First-principles data

We ran r2SCAN on an O atom (bonded to 1 In and 3 Zn; 3.72 Å from the defect) at an O vacancy (charge +2; the missing O was bonded to 4 Zn; nearest metals Zn at 1.9 Å, Zn at 2.0 Å, Zn at 2.1 Å, Zn at 2.9 Å and Zn at 3.3 Å) in amorphous In-Zn oxide (In:Zn = 1:5) (remark: such values missed their lab check; a learned potential made the glass) and found that its ¹⁷O C_Q is 1.25 MHz and its asymmetry ηQ of the quadrupole coupling tensor is 0.70.